First-principles data

Calculations on rhombohedral ordered Cd0.2Hg0.4Zn0.4S (space group R3m, #160) with PBEsol+D3(BJ) yield a harmonic mean of the directional hole effective masses of 0.209 m_0. With DFT-r2SCAN, we obtain for Mg substituting for In (5-fold site) in Cd3In2O6 (space group R3m) (1 in 6) a unit-cell parameter a of 3.522 Å, a lattice parameter c of 45.14 Å, a mean distance between the dopant and its 5 nearest neighbours of 2.028 Å and a volumetric strain based on volume per atom of -1.840 %.